Simulation summary

formula & functional & remark & thermodynamic energy threshold E$_{thr}$ at 0 K [eV] \\
\hline
gas-phase dissociative electron attachment e⁻ + AlMe(NH2) → Al(NH2) + CH3⁻ & CCSD(T)//ωB97X-D3(BJ) & not checked against measurements & 1.56 \\
appearance of I⁺ from gaseous SiFI$_{2}$ under electron impact (co-products: SiFI + 2 e⁻) & B2GP-PLYP-D3(BJ)//ωB97X-D3(BJ) & not checked against measurements & 11.73 \\